Compound & Symmetry & Functional & ΔE$_f$ [eV per atom] \\
\hline
ordered Sr$_{0.5}$Ba$_{0.5}$CuAs & P$\bar{3}$m1 & hybrid DFT (HSE06) & -0.93 \\
In$_6$P$_2$As$_3$Sb & P$\bar{4}$m2 & DFT-PBEsol & -0.16 \\